Calculated properties

Ba2BiSbO6 in R-3, No. 148 / G0W0+BSE / median of the optical transition energies: 7.403 eV
WMoS3Te, sheet, +0.8% biaxial strain in its plane / Stillinger-Weber (force field) / elastic strain energy: 1.504 meV/atom / mean in-plane 2D stress (positive = tensile): 0.978 N/m
Fe14CoNi in I4/mmm, +2% biaxial strain in the (001) plane / PBEsol (remark: doubtful) / elastic strain energy: 6.608 meV/atom
TiFeNi2 in I4/mmm, No. 139 / PBEsol+DMFT / highest long-lived on-site d-electron moment in the paramagnetic (PM) phase: 1.599 Bohr magnetons / instantaneous d-shell moment (maximum over sites): 2.209 Bohr magnetons / quasiparticle mass enhancement 1/Z: 2.942